Computed values

Task: estimate the r²SCAN result for Co2Ge [I4/mmm].
Answer: net magnetic moment 0.99 μB/atom

Task: estimate the r²SCAN result for Zr2MnZn [Fm-3m].
Answer: net magnetic moment 0.52 μB/atom

Task: estimate the r²SCAN result for Zr$_3$Sb [No. 82].
Answer: net magnetic moment 0.00 μB/atom

Q: What does r²SCAN give for CuZn$_2$O$_3$ [No. 44]?
A: The net magnetic moment is 0.17 μB/atom.